DFT results

At the r2SCAN+rVV10 level, one NH3 molecule in compacted SiO2 glass (closest guest–host pair H···O at 1.93 Å, in one cell's bottleneck, bounded by a ring of 11 Si plus 11 O and centred 2.13 Å from the nearest atom of the glass without the guest) (remark: the glass is a bond-switching model; a lower path may be missing) shows a hop distance over the barrier of 3.0 Å, a largest net atomic displacement in the glass network on barrier crossing of 1.3 Å, an Em of that single hop from its higher-energy site (coarser settings) of 0.65 eV and a single-hop migration barrier from the deeper site (coarser settings) of 0.87 eV.

At the r2SCAN+rVV10 level, one Cl2 molecule in methylated silica glass (SiCOH) with three Si atoms per methyl group (simulation cell Si30C10O55H30) (at the bottleneck of one simulation cell, centered 1.52 Å from the nearest atom of the unperturbed glass, shortest guest–host contact Cl···H 2.46 Å) (remark: the glass is a bond-switching model; a lower path may be missing) shows a hop distance over the barrier of 3.1 Å, a largest net atomic displacement in the glass network on barrier crossing of 2.8 Å, an Em of that single hop from its higher-energy site (coarser settings) of 0.13 eV and a single-hop migration barrier from the deeper site (coarser settings) of 0.86 eV.

According to r2SCAN+rVV10, one HCl molecule in Si4O5N2 (amorphous) (bottleneck of one cell, ring = 6 Si + 1 N + 5 O, d(bottleneck center–nearest atom) = 1.93 Å in the unperturbed host, guest–host d_min = 2.25 Å for H···O) (remark: a learned potential made the glass; for the intact gas, which may also react with the glass) has a hop distance over the barrier of 6.8 Å, a largest net atomic displacement in the glass network on barrier crossing of 0.2 Å, an Em of that single hop from its higher-energy site (coarser settings) of 2.12 eV and a single-hop migration barrier from the deeper site (coarser settings) of 2.81 eV.

At the r2SCAN+rVV10 level, one CH4 molecule in amorphous Si42C10O64 cell representing H-free SiOC with 9 at.% C (bottleneck of one cell, ring = 10 Si + 1 C + 9 O, d(bottleneck center–nearest atom) = 2.34 Å in the unperturbed host, guest–host d_min = 2.04 Å for H···O) (remark: the glass is a bond-switching model) shows a hop distance over the barrier of 5.9 Å, a largest net atomic displacement in the glass network on barrier crossing of 0.1 Å, an Em of that single hop from its higher-energy site (coarser settings) of 1.54 eV and a single-hop migration barrier from the deeper site (coarser settings) of 1.56 eV.

According to r2SCAN+rVV10, one H2 molecule in amorphous InGaZnO4 (at one cell's bottleneck, in a ring of 1 Ga, 1 In, 2 Zn and 4 O atoms, centred 2 Å from the nearest atom of the undisturbed glass, closest contact H to Zn 1.97 Å) (remark: a learned potential made the glass; bonds of the glass change; for the intact gas, which may also react with the glass) has a hop distance over the barrier of 1.3 Å, a largest net atomic displacement in the glass network on barrier crossing of 1.7 Å, an Em of that single hop from its higher-energy site (coarser settings) of 0.39 eV and a single-hop migration barrier from the deeper site (coarser settings) of 0.57 eV.

At the r2SCAN+rVV10 level, one CH4 molecule in amorphous SiCN:H with a hydrogen content of 39 at.% (simulation cell Si36N22C28H54) (at the diffusion bottleneck of one model cell, within a ring of 12 silicon, 5 carbon and 7 nitrogen atoms, centred 1.4 Å from the nearest atom of the undistorted glass, with a closest contact of 1.85 Å between H and H) (remark: the glass is a bond-switching model) shows a hop distance over the barrier of 7.5 Å, a largest net atomic displacement in the glass network on barrier crossing of 0.4 Å, an Em of that single hop from its higher-energy site (coarser settings) of 1.95 eV and a single-hop migration barrier from the deeper site (coarser settings) of 2.18 eV.

At the r2SCAN+rVV10 level, one Cl2 molecule in fluorosilicate glass (SiOF) with 7% F (modelled as Si36F8O68) (at one cell's bottleneck, in a ring of 11 Si and 11 O atoms, centred 1.98 Å from the nearest atom of the undisturbed glass, closest contact Cl to F 2.76 Å) (remark: the glass is a bond-switching model) shows a hop distance over the barrier of 2.2 Å, a largest net atomic displacement in the glass network on barrier crossing of 1.7 Å, an Em of that single hop from its higher-energy site (coarser settings) of 0.18 eV and a single-hop migration barrier from the deeper site (coarser settings) of 0.78 eV.

At the r2SCAN+rVV10 level, one Xe atom in methylated silica glass (SiCOH) with three Si atoms for every two methyl groups (simulation cell Si27C18O45H54) (at the bottleneck of one simulation cell, centered 1.86 Å from the nearest atom of the unperturbed glass, shortest guest–host contact Xe···H 3.00 Å) (remark: the glass is a bond-switching model; one of the path's saddles is unconfirmed, so the barrier may be too low; a lower path may be missing) shows a hop distance over the barrier of 6.9 Å, a largest net atomic displacement in the glass network on barrier crossing of 2.9 Å, an Em of that single hop from its higher-energy site (coarser settings) of 0.65 eV and a single-hop migration barrier from the deeper site (coarser settings) of 0.70 eV.

At the r2SCAN+rVV10 level, one H2O molecule in amorphous phosphosilicate with a 1:8 phosphorus-to-silicon atom ratio (represented by Si32P4O74) (bottleneck of one cell, ring = 9 Si + 2 P + 11 O, d(bottleneck center–nearest atom) = 1.54 Å in the unperturbed host, guest–host d_min = 1.61 Å for H···O) (remark: the glass is a bond-switching model) shows a hop distance over the barrier of 3.7 Å, a largest net atomic displacement in the glass network on barrier crossing of 0.6 Å, an Em of that single hop from its higher-energy site (coarser settings) of 0.61 eV and a single-hop migration barrier from the deeper site (coarser settings) of 0.75 eV.

At the r2SCAN+rVV10 level, one CO molecule in amorphous Si:H at 10 at.% H concentration (cell composition H12Si108) (one simulation cell's bottleneck, ring of 16 Si atoms, centered 1.37 Å from the closest atom of the pristine glass, closest contact C···H = 1.89 Å) (remark: a learned potential made the glass; for the intact gas, which may also react with the glass) shows a hop distance over the barrier of 5.7 Å, a largest net atomic displacement in the glass network on barrier crossing of 0.3 Å, an Em of that single hop from its higher-energy site (coarser settings) of 1.29 eV and a single-hop migration barrier from the deeper site (coarser settings) of 1.41 eV.

At the r2SCAN+rVV10 level, one Ne atom in hydrogenated amorphous silicon nitride (SiN:H) with 20% H (modelled as Si44N62H26) (at one cell's bottleneck, in a ring of 6 Si and 6 N atoms, centred 1.18 Å from the nearest atom of the undisturbed glass, closest contact Ne to H 1.85 Å) (remark: the glass is a bond-switching model) shows a hop distance over the barrier of 5.1 Å, a largest net atomic displacement in the glass network on barrier crossing of 0.4 Å, an Em of that single hop from its higher-energy site (coarser settings) of 1.22 eV and a single-hop migration barrier from the deeper site (coarser settings) of 1.91 eV.

According to r2SCAN+rVV10, one CH4 molecule in carbon-bridged OSG (SiCOH) with bridging CH2:O = 1:3 (model Si32C16O48H32) (at the diffusion bottleneck of one model cell, within a ring of 8 silicon, 2 carbon and 6 oxygen atoms, centred 1.49 Å from the nearest atom of the undistorted glass, with a closest contact of 2.07 Å between H and H) (remark: the glass is a bond-switching model) has a hop distance over the barrier of 5.1 Å, a largest net atomic displacement in the glass network on barrier crossing of 1.6 Å, an Em of that single hop from its higher-energy site (coarser settings) of 0.46 eV and a single-hop migration barrier from the deeper site (coarser settings) of 0.99 eV.